Crystal & Symmetry & System & Method & DOS near EF (about ±0.2 eV) [states/eV per atom] & Average vF [10⁵ m/s] \\
\hline
WO2 & Fm-3m & +1% biaxial strain in the (001) plane, other dimensions held & MS2 & 1.535 & 1.909 \\